With HSE06-D3(BJ)//r2SCAN+rVV10, we obtain for tricarbonyl(trimethylenemethane)ruthenium adsorbed on SiO2(101) (α-cristobalite, 4.9 Si-H/nm²) (1.63 nm² supercell) (remark: not checked against measurements) an adsorption energy for molecular (undissociated) adsorption, negative if favourable of -0.50 eV.

With optB88-vdW//r2SCAN+rVV10, we obtain for MoCl5 adsorbed on a full inhibitor layer of diethyl sulfide (bound by Et2S → C2H5S* + C2H5*; 2.7 per nm²), less one molecule per cell, on bare W(110) (1.48 nm² cell) (remark: not checked against measurements; the inhibitors move aside, over an unknown barrier) an adsorption energy for molecular (undissociated) adsorption, negative if favourable of -5.79 eV.

Calculations on MoCl5 adsorbed on a full inhibitor layer of butyltrihydroxysilane (bound by Si(nBu)(OH)3 → SiC4H11O3* + ½ H2; 5.6 per nm²) on clean TiN(100) (1.78 nm² supercell) with r2SCAN+rVV10 (remark: not checked against measurements; the adsorbed precursor is ionized, so this holds only at about one per cell) yield an adsorption energy for molecular (undissociated) adsorption, negative if favourable of -0.95 eV.

Calculations on bis(ethylcyclopentadienyl)ruthenium adsorbed on a full inhibitor layer of 1,2,4-triazole (bound by triazole + NH2* → C2H2N3* + NH3; 3.4 per nm²) on non-crystalline Si3N4 with 4.3 surface NH2 and 4.3 surface NH per square nanometer (1.16 nm² supercell) with rev-vdW-DF2//r2SCAN+rVV10 (remark: not checked against measurements; one patch of a glass that a learned potential made; the slab has a lower form) yield an adsorption energy for molecular (undissociated) adsorption, negative if favourable of -0.80 eV.

With r2SCAN+rVV10, we obtain for WCl5 adsorbed on amorphous HfO2 with 6.7 OH per nm² (1.19 nm² cell) (remark: not checked against measurements; includes a rearrangement of the surface; one patch of a glass that a learned potential made) an adsorption energy for molecular (undissociated) adsorption, negative if favourable of -3.05 eV.

Calculations on trimethylaluminium adsorbed on a full inhibitor layer of butanethiol (bound by BuSH → C4H9S* + ½ H2; 5.7 per nm²) on bare Ru(0001) (1.57 nm² cell) with r2SCAN+rVV10 (remark: not checked against measurements) yield an adsorption energy for molecular (undissociated) adsorption, negative if favourable of -0.45 eV.

Calculations on phenol adsorbed on a-Al2O3 slab with 7.2 surface OH per nm² (1.11 nm² supercell) with optB88-vdW//r2SCAN+rVV10 (remark: not checked against measurements; includes a surface proton's move; one patch of a glass that a learned potential made; the slab has a lower form) yield an adsorption energy for molecular (undissociated) adsorption, negative if favourable of -1.37 eV.

With optB88-vdW//r2SCAN+rVV10, we obtain for tricarbonyl(trimethylenemethane)ruthenium adsorbed on a full inhibitor layer of 1-hexyne (bound by BuCCH → C6H9* + ½ H2; 6.1 per nm²), less one molecule per cell, on clean copper (111) surface (1.48 nm² supercell) (remark: not checked against measurements) an adsorption energy for molecular (undissociated) adsorption, negative if favourable of -0.65 eV.